Calculated properties

Ta3NiGe2Si2 (Pmm2) / r²SCAN / density of electronic states g(E) within roughly 0.2 eV on either side of the Fermi level 0.349 states/eV per atom
AgCu2AsSe4 (P-42m) / TASK / density of electronic states g(E) within roughly 0.2 eV on either side of the Fermi level 0.572 states/eV per atom
Ta3Ag2 (I4/mmm) / TM / density of electronic states g(E) within roughly 0.2 eV on either side of the Fermi level 0.592 states/eV per atom
W3Mo3Ni2 (P4mm), +1.5% shear strain between [001] and [110] / HSE12+SOC / density of electronic states g(E) within roughly 0.2 eV on either side of the Fermi level 0.547 states/eV per atom
Ta2N (P-31m), +0.75% biaxial strain in the (0001) plane / HSE06 / density of electronic states g(E) within roughly 0.2 eV on either side of the Fermi level 0.259 states/eV per atom / E_strained − E_unstrained 2.450 meV per atom / mean in-plane stress σ∥ (positive = tensile) 4.120 GPa
PdAu (R-3m), -3% biaxial strain in the (11-20) plane / r²SCAN / density of electronic states g(E) within roughly 0.2 eV on either side of the Fermi level 0.655 states/eV per atom / Fermi-surface average of vF 4.951 10⁵ m/s / E_strained − E_unstrained 19.66 meV per atom / mean in-plane stress σ∥ (positive = tensile) -6.209 GPa
NaAuSe2 (C2/m) / LDA / density of electronic states g(E) within roughly 0.2 eV on either side of the Fermi level 0.137 states/eV per atom
Au2CuSn (Fm-3m), at 4 GPa / r²SCAN / density of electronic states g(E) within roughly 0.2 eV on either side of the Fermi level 0.257 states/eV per atom / Fermi-surface average of vF 9.943 10⁵ m/s